According to HSE06+D3(BJ)//r2SCAN+rVV10, Ta_4/α-cristobalite SiO2(101) with 4.9 single Si–OH groups per nm² (non-reacted adsorption configuration) (remark: the same calculation in r2SCAN+rVV10 missed its lab check; may include a change of the surface itself; rests on an intact structure that is metastable against reacting with the surface) has an energy of the heaped or upright form less the flat-lying form of -0.61 eV.
According to PBEsol on r2SCAN+rVV10 geometries, rocksalt-structured MgO (epitaxial (111) film, +2% in-plane biaxial strain, R-3m symmetry, axes apc ≤ bpc ≤ cpc) (remark: not checked against measurements) has a mean Born effective charge Z*aa of Mg of 1.98 e, a site-averaged b-axis Born effective charge of magnesium of 1.98 e, a mean Mg Born charge Z* parallel to the c axis of 1.98 e, a mean Born effective charge Z*aa of O of -1.98 e, a site-averaged b-axis Born effective charge of oxygen of -1.98 e and a mean O Born charge Z* parallel to the c axis of -1.98 e.
According to harmonic transition-state theory on r2SCAN+rVV10//rev-vdW-DF2, the conversion of surface-bound Al(CH3)3Cl and RuCl(CO)3 into surface-bound Ru(CH3)Cl(CO)3 and Al(CH3)2Cl on Ru(0001) (remark: the same calculation in rev-vdW-DF2 missed its lab check on barriers; close to its periodic image, so may depend on the cell's size; the barrier may be far too high, as the path may not begin at the reactant's lowest pose; the path may not begin at the reactant's pose; only an estimate, as no saddle converged) has a log10 of the reverse rate coefficient in s⁻¹ per surface site at 300 °C, for unit coverages of the reacting species of -0.5.
According to optB88-vdW//rev-vdW-DF2, the reaction Ir(cyclo[CCH2CH2CHCHCH2CH2CH])(MeCp)* → Ir(MeCp)* + cyclo[CCH2CH2CHCHCH2CH2CH]* on Ir(211) (remark: this method puts whole depositions too far uphill) has a reaction energy E_rxn, non-interacting separate adsorbates of -0.41 eV.
At the scalar-relativistic r2SCAN level, an isolated neutral S–La atom pair (lowest-energy electronic state found) shows an E_HOMO at R = 0.25 Å of -3.89 eV, an E_HOMO at R = 0.3 Å of -3.37 eV, an E_HOMO at R = 0.35 Å of -1.64 eV, an E_HOMO at R = 0.4 Å of -3.81 eV, an E_HOMO at R = 0.45 Å of -4.67 eV and an E_HOMO at R = 0.5 Å of -4.06 eV.
According to scalar-relativistic CCSD(T), an isolated neutral Rh–Os atom pair (collision treated classically, repulsive wall only, lowest state found, as a function of relative translational energy) (remark: not checked against measurements; less sure, as one determinant describes the pair poorly) has a transport cross-section σtr at E = 100 eV of 4.83 Å².
According to transition-state theory on r2SCAN+rVV10, the reaction [CHO2]* + Ru(tmm)(CO)3 → [CHO2]Ru(tmm)(CO)2* + CO (Ru(tmm)(CO)3 = tricarbonyl(trimethylenemethane)ruthenium) at a full inhibitor layer of HCOOH (bound by HCOOH + NH2* → CHO2* + NH3; 4.3 per nm²), less one molecule per cell, on amorphous Si3N4 with 4.3 NH2 and 4.3 NH per nm² (1.16 nm² cell, gas at 10 Pa) (remark: not checked against measurements; its edge-sharing tetrahedra may be unusually reactive; one patch of a glass that a learned potential made; the slab has a lower form; with estimated vibrations) has a base-10 logarithm of the product desorption rate constant in s⁻¹ at 250 °C of 12.9 and a base-10 logarithm of the reactive sticking coefficient, 250 °C of -14.6.
At the r²SCAN level, vacancy-mediated migration of Ru in Nb4N3 (space group I4/mmm, No. 139) (substitutional on the Nb site, paired with a Nb vacancy, chemical potentials limited by the elemental phases or spontaneous vacancy formation, competing compounds neglected) (remark: this method missed its lab check; diffusion in real samples may be far faster) shows a Q with thermal equilibrium vacancies (Nb-rich limit) of 4.76 eV and a Q with thermal equilibrium vacancies (N-rich limit) of 3.13 eV.
According to ωB97X-D3(BJ), the gas-phase ligand-exchange reaction ScBr3 + AlI3 → ScBr2I + AlBrI2 has a R_Sc–Br (reacting bond in reactant 1) of 2.41 Å, a BO_Mayer(Sc–Br) of the reacting bond in reactant 1 of 1.12, a Hirshfeld charge of Sc in the first reactant of 0.59 e, a R_Al–I (reacting bond in reactant 2) of 2.43 Å, an Al-I Mayer BO (reacting bond, reactant 2) of 1.29 and a charge on the aluminum centre in the second reactant by Hirshfeld partitioning of 0.35 e.
At the r2SCAN+rVV10 level, AlN(10-10), with one OH on each top Al and one H on each top N, after replacing 4.3 OH per nm² by Cl (0.93 nm² surface cell) (remark: the starting surface has a lower form) shows a q_Al from Bader analysis before modification, averaged over surface Al that will bond to 1 added Cl of 2.52 e, a post-modification mean Bader charge of surface Al bound to 1 added Cl of 2.50 e, an initial mean bond distance to back-bonded N neighbors, intact bonds, for surface Al that takes up 1 added Cl of 1.893 Å and an average length of the unbroken Al–N back bonds after surface modification, for surface Al atoms with 1 added Cl attached of 1.889 Å.
At the CCSD(T)//ωB97X-D3(BJ) level, the formation of MoHI(CO)5 from Mo(CO)5 and HI by gas-phase oxidative addition (remark: the same calculation in ωB97M-V missed its lab check on transition metals' reaction enthalpies) shows an enthalpy change of the reaction at 298 K of -115.2 kJ/mol.
At the scalar-relativistic r2SCAN level, an isolated neutral Ti–Rb atom pair (lowest-energy electronic state found) shows a ΔE from the lowest to the next-lowest electronic configuration found at R = 0.25 Å of 0.17 eV, a ΔE from the lowest to the next-lowest electronic configuration found at R = 0.3 Å of 0.48 eV, a ΔE from the lowest to the next-lowest electronic configuration found at R = 0.35 Å of 0.17 eV, a ΔE from the lowest to the next-lowest electronic configuration found at R = 0.4 Å of 0.25 eV, a ΔE from the lowest to the next-lowest electronic configuration found at R = 0.45 Å of 0.41 eV and a ΔE from the lowest to the next-lowest electronic configuration found at R = 0.5 Å of 0.58 eV.
According to optB88-vdW//r2SCAN+rVV10, the reaction O-H* + MoF6 → O-MoF5* + HF at a full inhibitor layer of acetic acid (bound by AcOH + OH* → C2H3O2* + H2O; 5.4 per nm²) on non-crystalline Al2O3 with 7.2 surface OH groups per square nanometer (1.11 nm² supercell) (remark: not checked against measurements; from a constrained structure, not a true saddle; its electronic state is in doubt; one patch of a glass that a learned potential made; the constraint may raise the top; the reference layer relaxed to a lower form; the slab has a lower form; the true top may be higher) has an energy of the transition state with respect to the separated reactants of 2.30 eV, an ETS − EIS, with the adsorbed state as initial state (IS) of 2.85 eV and a shift of the transition-state energy by the inhibitor, inhibited less uninhibited surface, each at its best site of 3.23 eV.
At the r2SCAN on r2SCAN+rVV10 geometries level, an Al atom (in C4H10AlO; bonded to O and C, and to Si of the surface) of reacted AlMe2(OiPr) (split into C4H10AlO (on Si) and CH3 (on Si)) on adsorbate-free Si(100) with buckled Si-Si dimers in a p(2×2) arrangement (surface concentration Γ = 0.85 nm⁻²) (remark: other products may be lower) shows a Q_Bader of Al (ground state) of 2.12 e, a Bader charge on core-ionised Al, counting the hole's positive charge of 1.26 e and a change in adsorbate Bader electron population from the ground state to the core-hole state (overestimates electron transfer) of 1.48.
At the HSE06 + transition-state theory with a kT/h prefactor level, a Si dangling bond (three O back bonds) near the interface of SiO2 with the polar faces of 4H-SiC (4.6 Å into the amorphous SiO2 from interface 1, the Si face, (0001), of 4H-SiC against SiO2, total charge 0, reaction: Si-Cl + H2O → Si-OH + HCl) (remark: one path at one site in one model; the bonds that change differ from those named; an end point may not be fully relaxed; the path dips below its end; the products have a lower arrangement; not checked against measurements) shows a log10 kr (s⁻¹, ZPE-corrected, T = 125 °C) of -4.2 and a log10 kr (s⁻¹, ZPE-corrected, T = 400 °C) of 3.0.
According to HSE, LuRh4B4 (space group P4_2/nmc, No. 137) (crystal structure from r2SCAN) has a vF (Fermi-surface average) of 4.67 ×10⁵ m/s.
According to rev-vdW-DF2, Hf in place of one Ir atom 0.3 Å below the Al/Ir-terminated IrAl(110) surface has a Δz of Hf from the topmost clean-surface atoms (positive outward) of -0.02 Å, a Hf off-centering distance of 0.23 Å, a minimum Hf–Ir interatomic distance of 2.68 Å, a minimum Hf–Al interatomic distance of 2.82 Å, a Bader charge on Hf of 1.29 e and a greatest distance moved by a host atom of 0.34 Å.
According to PBE0-D3(BJ), gaseous MoO2(NMe2)2 has a μ of 4.70 D, a highest occupied molecular orbital eigenvalue, ε_HOMO of -6.52 eV, a calculated HOMO–LUMO gap of 5.05 eV, a zero-point energy (ZPE) of 447.7 kJ/mol, a S⦵(298 K) of 458 J/(mol K) and a harmonic IR peak position of the most intense band of 1003 cm^-1.
According to HSE, an Al_Hf-H_i pair in monoclinic hafnium(IV) oxide (space group P2_1/c, No. 14) (charge -1, spin 1/2, about C1 symmetry, nucleus: Hf with 7 O at 2.05 to 2.24 Å, 3.43 Å from the atom with the most spin) (remark: this charge is never the stable one) has a local spin population from Voronoi analysis of 0.029 electrons, a s-orbital spin population in the atom's PAW sphere of 0.001 electrons and an atomic d spin population ρd (PAW sphere) of 0.028 electrons.
According to ωB97M-V/SMD//B3LYP-D4 with no outer waters, the aqueous conversion of [Al(HO2)(OH)(H2O)4]⁺ (octahedral, singlet, ligand bound by 1 O, protonated at O) to [Al(HO2)(OH)(H2O)3]⁺ (trigonal bipyramidal, singlet, ligand bound by 1 O, protonated at O) (balanced by liquid water; ligand, in any protonation state: peroxide) (remark: not checked against measurements) has a standard Gibbs energy difference (products − reactants) at 25 °C of 5.8 kJ/mol.
At the r2SCAN + T-matrix and Boltzmann transport level, Pt on C's site in 4H-SiC (space group P63mc) (4H polytype, quasi-cubic (k) C site, neutral, averaged over directions) (remark: this method missed its lab check) shows a threshold defect concentration (10% decrease in lattice thermal conductivity κ_lat, 300 K) of 1.2e+18 cm^-3 and a threshold defect concentration (50% decrease in lattice thermal conductivity κ_lat, 300 K) of 2.4e+19 cm^-3.
According to GGA-PBEsol, polar orthorhombic (Pca21) Hf0.5Zr0.5O2 with Gd on 12.5% of the cation sites and Nb on 12.5% of the cation sites (zero stress, single Hf12Zr12Gd4Nb4O64 SQS, single domain, axis 1 ∥ long axis, axis 3 ∥ P (fluorite reference)) (remark: not checked against measurements) has a piezoelectric modulus e33 of -1.85 C/m2, a piezoelectric modulus e31 of -2.14 C/m2, a piezoelectric modulus e32 of -1.89 C/m2, a piezoelectric modulus e15 of -0.32 C/m2 and a piezoelectric modulus e24 of 0.85 C/m2.
According to RPBE//rev-vdW-DF2, adsorbed Al(CH2CHCH2)Cl on Al/Ni-terminated NiAl(110) (remark: the same calculation in rev-vdW-DF2 missed its lab check) has a reaction energy to form it from solid aluminum and gaseous CH4, HCl and H2 of 1.95 eV.
According to harmonic transition-state theory on r2SCAN+rVV10//rev-vdW-DF2, *SiClI2 → *SiI2 + *Cl on t-WSi2(112) (tetragonal phase, Si-terminated) (remark: the same calculation in rev-vdW-DF2 missed its lab check on barriers; no saddle was found on the path) has a log10 of the rate constant of the forward reaction in s⁻¹ at 200 °C of 11.0, a log10 of the rate constant of the forward reaction in s⁻¹ at 300 °C of 11.4 and a log10 of the rate constant of the forward reaction in s⁻¹ at 400 °C of 11.7.
According to r2SCAN+rVV10//rev-vdW-DF2, the reaction Ta((CH3)3CNH)(NH2)* + H* → Ta(NH2)* + (CH3)3CNH2* on N-terminated ε-TaN(10-11) (remark: this method puts whole depositions too far uphill) has a reaction energy E_rxn, non-interacting separate adsorbates of 1.18 eV.
According to HSE, interstitial Al in GeAsSe (space group Pnna) (with the pure elements as reservoirs) (remark: a lower state may be missing; not checked against measurements) has a defect formation energy at mid-gap of 1.47 eV, a favoured charge state with the Fermi energy at the middle of the band gap of 1 e, a defect formation energy ΔHD,q (q = +3, EF = EV) of -1.94 eV, a defect formation energy ΔHD,q (q = +1, EF = EV) of 0.32 eV and a defect formation energy ΔHD,q (q = -1, EF = EV) of 3.42 eV.
At the ωB97M-V/SMD//B3LYP-D4 with no outer waters level, the neutral complex [Ni(H2P2O7)(H2O)5] in water (octahedral, triplet, ligand bound by 1 phosphoryl O, protonated at phosphoryl O ×2; ligand, in any protonation state: pyrophosphate) shows a net atomic charge of nickel from intrinsic atomic orbitals of 1.40 e, a sum of IAO partial charges over the atoms of the H2P2O7 ligand of -1.66 e, a mean q_IAO per H₂O ligand of 0.05 e, an IAO charge on the most positive H of 0.435 e and an integrated spin density on Ni of 1.78.
According to r2SCAN on r2SCAN+rVV10 geometries, a free-standing (100) film of 6 cation layers cut from polar orthorhombic (Pca21) Hf0.5Zr0.5O2 (polar axis c, Hf and Zr in alternate planes, with 4 H2O taken up on each face per 26 Å² cell) (remark: not checked against measurements) has a relative energy ΔE taking the bulk m-phase (P21/c) and isolated H2O at 0 K as zero of -204.6 meV per cation and an energy of the uncleaved crystal above the bulk monoclinic phase (space group P21/c) of 54.6 meV per cation.
At the DD-PBE0 on HSE06 geometries level, a Hf_In-V_Zn pair in indium gallium zinc oxide (space group P2/m, No. 10) (Ga and Zn ordered in rows, charge 0, spin 1/2, on the In site with 6 O at a mean 2.19 Å, about C1 symmetry, nucleus: In with 6 O at 2.11 to 2.24 Å, 4.75 Å from the atom with the most spin) (remark: this charge is never the stable one; the isotropic part lacks core polarization) shows a ¹¹⁵In isotropic hyperfine constant of -8.17 MHz and an anisotropic ¹¹⁵In hyperfine interaction constant b (A∥ = a + 2b) of 0.46 MHz.
According to ωB97X-D3(BJ), gaseous MoCl4Br⁻ (triplet, anion of: bromotetrachloromolybdenum) has a highest Hirshfeld spin population among the chlorine atoms of 0.11 and an integrated spin density on the Br atom (Hirshfeld partitioning) of 0.10.
According to ωB97M-V/C-PCM//B3LYP-D4, HCl-induced splitting of In(OH)2(H2O)-PH2 (InP model cluster) at its In–P bond under aqueous conditions (3 extra explicit H2O, [preassociated etchant] = 1 M, via initial coordination of the entering group to the metal) (remark: this method missed its lab check; the change with temperature is unreliable; the metal has fewer neighbors than in many solids, so may react far more easily than its film; the metal may hold too few waters; ωB97M-V's barriers on metals are below measured ones) has a base-10 logarithm of the per-bond Eyring rate in s⁻¹ at 80 °C and a pre-associated etchant concentration of 1 mol L⁻¹ of -1.7.
At the transition-state theory on optB88-vdW//r2SCAN+rVV10 level, the reaction Hf(NEtMe)4 → C12H31HfN4* + H* (by C-H scission; Hf(NEtMe)4 = tetrakis(ethylmethylamido)hafnium) at a full inhibitor layer of butanethiol (bound by BuSH → C4H9S* + ½ H2; 6.1 per nm²) on clean (111) surface of copper (in-plane cell area 1.48 nm², pressure of the gas 10 Pa) (remark: not checked against measurements; a surface atom is drawn up, over an unknown barrier; from a constrained structure, not a true saddle; the final products' energy is unknown; with estimated vibrations) shows a log₁₀ of the net reaction rate per surface site (s⁻¹) at 150 °C, side reactions ignored of -30.4, a log₁₀ of the net reaction rate per surface site (s⁻¹) at 250 °C, side reactions ignored of -25.4 and a log₁₀ of the net reaction rate per surface site (s⁻¹) at 350 °C, side reactions ignored of -22.0.